Calculated properties

We ran r2SCAN meta-GGA on a dilute Ta solute in CaF2-type NiSi2 (remark: it replaces Si; with a chemical potential of -0.1 eV for the replaced atom) and found that its solution energy relative to the elemental solute is 0.63 eV.
We ran r2SCAN meta-GGA on a dilute Co solute in Ti3SiN2 (P63/mmc) (remark: it replaces Si; with a chemical potential of -0.39 eV for the replaced atom) and found that its solution energy relative to the elemental solute is -0.01 eV.
When a dilute P solute in Mn2CoGe (Imm2) is calculated with r2SCAN meta-GGA (remark: it replaces Ge; with a chemical potential of -0.23 eV for the replaced atom), the solution energy relative to the elemental solute is -0.32 eV.
We ran r2SCAN meta-GGA on a dilute Mn solute in MoSi2-type Zr2Cu (remark: it replaces Cu; with a chemical potential of -0.38 eV for the replaced atom) and found that its solution energy relative to the elemental solute is 0.42 eV.